DFT results

Formula  Symmetry  Method  Volume [Å³/atom]
Al3 Y3 Zn2  Cmcm, no. 63  r2SCAN  21.5
Ca1 Mn4 O6  P2₁, no. 4  r2SCAN+U  11.2
Rb3Mg2NpS6  C2/m  r2SCAN+rVV10  24.8
Cr1 Ir2 W1  I4/mmm, no. 139  r2SCAN  14.2
Hf2TaRh5  Pbam  r2SCAN  15.9
Ho1 Pm2 Rb3 Te6  C2/m, no. 12  r2SCAN+rVV10  37.7
Co1 F6 Ru1  R3̄, no. 148  r2SCAN+U  12.5
AgTa4Te8  R-3m  r2SCAN+rVV10  27.7